Calculated properties

HSE06 run on In2Se (diindium selenide) (#164), biaxial ε∥ = -1.5%, (11-20) plane finished: electronic DOS in a window of about ±0.2 eV centered on the Fermi energy = 0.264 states/eV per atom, mean Fermi speed = 8.670 10⁵ m/s, strain energy = 2.554 meV atom⁻¹, mean in-plane stress (negative in compression) = -1.006 GPa
HSE06 run on BaAgSn (#187) finished: electronic DOS in a window of about ±0.2 eV centered on the Fermi energy = 0.445 states/eV per atom, mean Fermi speed = 5.540 10⁵ m/s
PBEsol run on Pd2SSe (#115) finished: electronic DOS in a window of about ±0.2 eV centered on the Fermi energy = 0.321 states/eV per atom, mean Fermi speed = 2.080 10⁵ m/s, VRH shear modulus G = 15.82 GPa, Young's modulus (Voigt–Reuss–Hill average) = 45.14 GPa, elastic modulus C11 = 133.0 GPa, elastic modulus C12 = 55.51 GPa
rVV10 run on ZrMoS4 (#8) finished: electronic DOS in a window of about ±0.2 eV centered on the Fermi energy = 0.635 states/eV per atom
PBEsol run on MgRh5 (#155), external pressure of 6 GPa finished: electronic DOS in a window of about ±0.2 eV centered on the Fermi energy = 1.372 states/eV per atom
WC run on Zr2MoAu (#123), sheared by +1.5% between the [100] and [001] axes finished: electronic DOS in a window of about ±0.2 eV centered on the Fermi energy = 0.791 states/eV per atom, mean Fermi speed = 3.937 10⁵ m/s, strain energy = 0.485 meV atom⁻¹, σ_shear = 0.622 GPa
LDA (VWN) run on Li2Al (#65) finished: electronic DOS in a window of about ±0.2 eV centered on the Fermi energy = 0.284 states/eV per atom
r2SCAN+SOC run on Y2IrSi (#38), +1% [001] uniaxial strain finished: electronic DOS in a window of about ±0.2 eV centered on the Fermi energy = 0.610 states/eV per atom, mean Fermi speed = 3.141 10⁵ m/s, strain energy = 0.541 meV atom⁻¹, uniaxial stress (+ tensile, − compressive) = 0.708 GPa